When SnZrTiS₆ (Cm, monoclinic) is calculated with DD-RSH-CAM, the calculated bandgap is 1.42 eV.
We ran evGW0@r2SCAN on Ga₂Mg₂CaN₄ (Cm, monoclinic) (in the unit cell of CaMg₂Al₂N₄) and found that its calculated bandgap is 3.27 eV.